Simulation summary

DFT-r2SCAN predicts that Ba1 La1 Mg5 Si3 (space group Imm2, #44) has a mean density of states in a window of roughly ±0.4 eV centred on EF of 0.343 states/eV per atom and a La2Mg5Si3–Ba2Mg5Si3 mixing energy (P4mm endmembers as reference) of 20.85 meV per atom. r2SCAN+SOC predicts that a sulfur-for-oxygen substitution (site 2 of 6) in B3 Ca4 La1 O10 (space group Cm, #8) (10% S) has a calculated maximum bandgap in the neighbourhood of the Fermi energy of 3.856 eV and a calculated E_LUMO − E_HOMO of 3.856 eV.